| crystal | symmetry | method | result |
|---|---|---|---|
| Cs2Mo2O7 | C2/m | r²SCAN+rVV10 | electric field gradient (EFG) Vzz at cesium nuclei 4.96 ×10²¹ V/m²; EFG asymmetry parameter η at the Cs site 0.85; absolute value of eQV_zz/h at the cesium nucleus 0.411 MHz; highest zero-field quadrupole resonance frequency of the Cs nuclei 0.081 MHz; electric field gradient (EFG) Vzz at molybdenum nuclei 3.16 ×10²¹ V/m²; EFG asymmetry parameter η at the Mo site 0.87 |
| Sc4GaCSb | Cmcm | r2SCAN meta-GGA | per-atom electron population of the occupied Sc(3d) states 1.8; Sc 3d-band center vs. EF (occupied states) -2.34 eV; per-atom electron population of the occupied Ga(4s) states 1.3; Ga 4s-band center vs. EF (occupied states) -6.20 eV; per-atom electron population of the occupied Ga(4p) states 2.9; Ga 4p-band center vs. EF (occupied states) -1.44 eV |
| SrSiTeO6 | P-31c | HSE06 hybrid DFT | calculated bandgap energy 5.5 eV |
| Cs3Mn2Cl2F5 | I4/mmm | r²SCAN+U | m*_DOS (electrons) 0.47 m_e; CB effective density of states at room temperature 8.2e+18 cm^-3; spacing of the two lowest conduction bands in the spin channel of the CBM 0.50 eV; mh 27 m_e; density-of-states mass md* for holes 18 m_e; effective density of states in the valence band at room temperature 1.9e+21 cm^-3 |
| Ca2Ni3PtGe4 | P-4m2 | r2SCAN meta-GGA | μ0M 0.040 T; electron spin polarisation at εF -1 % |
| Hg4TeSeS2 | I-42m | r²SCAN+rVV10 | reflectance at 450 nm 30 %; reflectance at 550 nm 32 %; reflectance at 633 nm 32 %; reflectance at 650 nm 31 % |
| Zr4P3S | R-3m | r2SCAN meta-GGA | electric field gradient (EFG) Vzz at sulfur nuclei 0.47 ×10²¹ V/m²; EFG asymmetry parameter η at the S site 0.00; absolute value of eQV_zz/h at the sulfur nucleus 0.787 MHz; highest zero-field quadrupole resonance frequency of the S nuclei 0.393 MHz |
| YP3O9 | C2221 | r2SCAN meta-GGA | per-atom electron population of the occupied Y(4d) states 1.1; barycentre of the filled part of the Y 4d band referenced to the valence band edge Ev -3.74 eV; per-atom electron population of the occupied P(3p) states 1.1; barycentre of the filled part of the P 3p band referenced to the valence band edge Ev -5.93 eV; per-atom electron population of the occupied O(2p) states 5.0; barycentre of the filled part of the O 2p band referenced to the valence band edge Ev -3.05 eV |